r2SCAN meta-GGA predicts that the (101) surface of WPt5Zn4 (P4/mmm) (11.0 Å film) has a D(E) averaged from about 0.2 eV below to about 0.2 eV above EF of 0.394 states/eV per atom.
r2SCAN meta-GGA gives monoclinic ordered ZrPtSi₀.₂₅Ge₀.₇₅ (Pm) an enthalpy of formation of -1.12 eV/atom.
r2SCAN meta-GGA gives the (010) surface of Ga6PAs5 (Cm) (11.9 Å film) a surface formation energy of 0.73 J/m².
DFT (PBEsol) gives neutral antisite copper on the scandium sublattice in rhombohedral InCu₂ScO₄ (R3̄m) (32 atoms per supercell) (remark: doubtful) a net spin magnetisation per cell of 1.999 μ_B.
DFT (PBEsol) gives a neutral barium vacancy defect in rhombohedral Cu₄BaAs₂ (R3̄m) (28 atoms per supercell) a D(E) averaged from about 0.4 eV below to about 0.4 eV above EF of 0.277 states/eV per atom.
r2SCAN+D3(BJ) gives a sheet of rhombohedral VP₂S₆ (R3) (1-layer-thick film) a magnetization M of 0.11 μB/atom.
HSE06 hybrid DFT gives S substituting for As (site 1 of 2) in In4P2AsSb (Amm2) (12.5% S) a calculated widest DOS gap near the Fermi level EF of 0.310 eV and a calculated gap between the highest occupied and lowest unoccupied levels of 0.000 eV.
r2SCAN+D3(BJ) gives a sheet of trigonal CeH₂P₂O₆ (P3̄m1) (3 layers thick) a valence band maximum below the vacuum level of 7.01 eV.
HISS gives a monoclinic MoWLa₂C₃(010) slab (Cm) (film thickness 8.5 Å) a work function of 2.73 eV.
r2SCAN meta-GGA predicts that tetragonal Al₈Pt (I4/mmm) has a D(E) averaged from about 0.4 eV below to about 0.4 eV above EF of 0.360 states/eV per atom.
r2SCAN meta-GGA gives a neutral Ba vacancy in Ba2CaRuO6 (I4/m) (30-atom cell, from the pure elements) (remark: not the ground state; doubtful: it includes the strain energy of another functional's geometry) an energy of formation of 8.14 eV.
r2SCAN+D3(BJ)-ATM predicts that tetragonal Zr₅Sc₄ (I4/mmm) has a D(E) averaged from about 0.2 eV below to about 0.2 eV above EF of 1.283 states/eV per atom.
DFT (PBEsol) gives the (110) facet of orthorhombic barium vanadium sulfide (BaVS₃) (Cmc2₁) (film thickness 5.7 Å) a D(E) averaged from about 0.2 eV below to about 0.2 eV above EF of 0.614 states/eV per atom, a spin polarisation in the vicinity of the Fermi level of 78.40 % and a maximum spin magnetic moment on a single atom of 0.487 μ_B.
r2SCAN meta-GGA predicts that PdAu2Sn4 (C2/m) has an enthalpy of formation of -0.23 eV/atom.
r2SCAN meta-GGA predicts that a neutral indium vacancy defect in hexagonal In₃Rh₂Ti₃ (P6̄2m) (24 atoms per supercell) has a mean radial shift ⟨Δr⟩ of the defect's first neighbours (negative if inward) of -0.015 Å and a displacement d_max of the most displaced host atom of 0.120 Å.
r2SCAN meta-GGA gives an orthorhombic ZnMg₂Si(010) slab (Amm2) (film thickness 7.8 Å) a work function of 4.09 eV.
optPBE-vdW gives orthorhombic CrLaCl₃F₃ (Fmm2) a magnetization M of 0.38 μB/atom.
DFT (PBEsol) predicts that a hexagonal lanthanum(III) bromide(0001) slab (P6₃/m) (film thickness 20.0 Å) has a valence band maximum below the vacuum level of 6.44 eV.
SevenNet-l3i5+D3(BJ) (machine-learned potential) gives Br substituting for Cl (2-fold site) in ICl (Cm) (1 in 16) (remark: doubtful: it relaxed to a cell whose proportions differ from the given one's by over 8%) a substitution energy E_sub of 0.05 eV.
r2SCAN meta-GGA predicts that a hexagonal Ti₅Zr(101̄0) slab (P6̄2m) (film thickness 8.9 Å) has a D(E) averaged from about 0.2 eV below to about 0.2 eV above EF of 1.174 states/eV per atom.
SOGGA11 gives nitrogen at the oxygen position (site 4 of 8) in monoclinic ordered Hf₀.₅Ti₀.₅NbO₄ (Pm) (on 1 of 16 sublattice sites) a D(E) averaged from about 0.4 eV below to about 0.4 eV above EF of 0.191 states/eV per atom.
HSE06 hybrid DFT gives a hexagonal InPdSr(101̄0) slab (P6̄2m) (film thickness 13.0 Å) (remark: doubtful) a D(E) averaged from about 0.2 eV below to about 0.2 eV above EF of 0.494 states/eV per atom.
HSE06 hybrid DFT predicts that cubic NbCrBa₂O₆ (Fm3̄m) (remark: not the ground state) has a calculated E_gap of 3.53 eV.
PET-OMAD-S+D3(BJ) (machine-learned potential) gives monoclinic ordered In₀.₇₅Ga₀.₂₅Te₀.₂₅Se₀.₅S₀.₂₅ (Pm) a bulk modulus B of 33 GPa.
AM05 gives tungsten at the copper position (site 2 of 2) in tetragonal Cu₃AsSe₄ (I4̄2m) (on 1 of 12 sublattice sites) (remark: doubtful: it includes the strain energy of another functional's geometry) a substitution energy E_sub of 1.27 eV.
DFT (PBEsol) predicts that rhombohedral La₈Ge₃AsTe₄ (R3̄m) has a D(E) averaged from about 0.4 eV below to about 0.4 eV above EF of 0.291 states/eV per atom.
HISS gives a hexagonal ZrMgSe₂(112̄0) slab (P6₃/mmc) (film thickness 9.3 Å) (remark: doubtful: it includes the strain energy of another functional's geometry) a surface formation energy of 1.12 J/m².
HSE06 hybrid DFT predicts that tetragonal TiYGe (I4/mmm) has a calculated E_gap of 0.00 eV.
r2SCAN+SOC gives Pb substituting for Au in Ca2AuAg (Fm-3m) (1 in 8) (remark: doubtful) a substitution energy E_sub of 0.08 eV.
WC predicts that a rhombohedral Cu₂NiCo₄(112̄0) slab (R3m) (film thickness 6.1 Å) has a magnetization M of 1.10 μB/atom.
r2SCAN meta-GGA gives a neutral sulfur vacancy defect (site 5 of 10) in monoclinic TaKS₅ (P2₁/c) (56-atom cell, chemical potentials of the pure elements) an energy of formation of 0.52 eV.
HSE06 hybrid DFT predicts that a (010) film of La2YRhPd2Sn3 (about 13 Å thick ({10-10} on the underlying hexagonal axes), with Lu for the outermost La) has a work function of 3.46 eV.